| compound | theory | remark | minimum energy thermochemically required for the reaction at 0 K [eV] |
|---|---|---|---|
| MoCl(CO)2⁻ + Cl dissociation channel of electron attachment to an isolated MoCl2(CO)2 molecule | B2GP-PLYP-D3(BJ)//ωB97X-D3(BJ) | not checked against measurements | 1.37 |